Computed values

Fm-3m HfB12(111) on Pnma MoO3(100) / r2SCAN+rVV10 (remark: this method failed a lab check: work of separation) / work of separation per unit area: 1.53 J m-2
tetragonal LaOBr(001) deposited on W(100) (Im$\bar{3}$m) / r2SCAN+rVV10 (remark: this method missed its lab check) / out-of-plane static dielectric constant of the film: 11.1
cubic Cs$_{2}$SnCl$_{6}$(110) deposited on cubic CdS(110) / r2SCAN+rVV10 / work of separation per unit area: 0.15 J m-2 / closest atomic contact across the interface: 2.92 Å / interface dipole: -0.26 eV
cubic CoGa(110) deposited on tetragonal AgAuF$_{4}$(110) / r2SCAN+rVV10 (remark: this method failed a lab check: work of separation) / work of separation per unit area: 1.14 J m-2